Task: estimate the DD-PBE0 on HSE06 geometries result for the Ge_{Si}-Zn_{Si} complex in diamond cubic silicon (Fd-3m, cubic) (charge -1, spin 1/2, about Cs symmetry, nucleus: Si with 3 Si at 2.33 to 2.36 Å and 1 Zn at 2.35 Å, 3.88 Å from the atom with the most spin, mean of 2 alike) (remark: sensitive to the k-mesh).
Answer: atomic spin population (Voronoi partitioning) 0.033 electrons